| Crystal | Case | Functional | Remark | Zn 2p3/2 core ionization energy (relative to the vacuum level of the surface with no adsorbate, calibrated using one experimental peak) [eV] |
|---|---|---|---|---|
| fluorinated ZnO(10-10) surface of wurtzite, 11.9 F per nm² | surface Zn atom (bonded to 2 F and O, and to 2 F of the adsorbate; 2.6 Å below the adsorbate-free surface's top heavy atom) beside reacted MoF6 (split into F5MoO (with O from the slab, on Zn) and F (on Zn)), adsorbed at a surface density of 0.75 × 10¹⁴ per cm² | HSE06 ΔSCF on r2SCAN+rVV10 geometries | its lab check passed, but had no case like this; the surface is metastable, as it has a lower form; its calibration, in a metal, may not carry over; other products may be lower | 1029.20 |